Simulation summary

[HSE06] near-interface Ga dangling bond backed by three As, HfO2 on GaAs(110), 1.0 Å into the GaAs from interface 2, the lower (110) face of GaAs against HfO2, total charge +1, reaction: Ga-H + H on an anion → bare Ga + H2 (remark: one path at one site in one model; not checked against measurements): energy of the transition state relative to the neutral dangling bond alone, H2 in the gas and a hole at the valence edge of GaAs = -0.41 eV, energy of the final state relative to the neutral dangling bond alone, H2 in the gas and a hole at the valence edge of GaAs = -0.91 eV
[HISS] As atom with a dangling bond and two back bonds to Ga near the boundary between Al2O3 and As-terminated (001) GaAs, 0.7 Å into the GaAs from interface 1, the upper As-terminated (001) face of GaAs against Al2O3, total charge +1, reaction: As-H + H in a bond of the channel → bare As + H2 (remark: one path at one site in one model; the bonds that change differ from those named; an end point may not be fully relaxed; more than one step, with one saddle converged; not checked against measurements): energy of the transition state relative to the neutral dangling bond alone, H2 in the gas and a hole at the valence edge of GaAs = 0.50 eV